compound  symmetry  case  theory  result
LaCu2Ni3  P6/mmm  -  SCAN  electronic DOS in a window of about ±0.4 eV centered on the Fermi energy 0.616 states/eV per atom
Ni4HfAs2  #136  -  DFT-PBE  electronic DOS in a window of about ±0.4 eV centered on the Fermi energy 0.721 states/eV per atom
L12 NiFe3  -  -  PW91  electronic DOS in a window of about ±0.4 eV centered on the Fermi energy 1.256 states/eV per atom; spin polarization near EF -34.63 %; largest atomic spin magnetic moment 2.487 μB
FeNi3  #139  Cu-on-Fe substitution (CuFe), dopant: Cu, 20%  DFT-PBEsol  electronic DOS in a window of about ±0.4 eV centered on the Fermi energy 1.040 states/eV per atom; spin polarization near EF -53.56 %; total spin magnetic moment of the cell 19.64 μB; largest atomic spin magnetic moment 2.729 μB
cobalt aluminide (CoAl)  #166  neutral Al-on-Co antisite defect (AlCo), supercell size: 32 atoms  DFT-PBEsol  electronic DOS in a window of about ±0.4 eV centered on the Fermi energy 0.857 states/eV per atom; spin polarization near EF -21.90 %; total spin magnetic moment of the cell 7.149 μB; largest atomic spin magnetic moment 0.634 μB
MoW7  #115  -  r2SCAN+rVV10  electronic DOS in a window of about ±0.4 eV centered on the Fermi energy 0.396 states/eV per atom
ThCr2Si2-type Pd2BaAs2  #139  neutral missing As atom (VAs), supercell size: 25 atoms  DFT-r2SCAN  electronic DOS in a window of about ±0.4 eV centered on the Fermi energy 0.443 states/eV per atom
NbZr3N4  #139  O-on-N substitution (ON) (site 3 of 4), dopant: O, 6.25%  DFT-PBE  electronic DOS in a window of about ±0.4 eV centered on the Fermi energy 0.391 states/eV per atom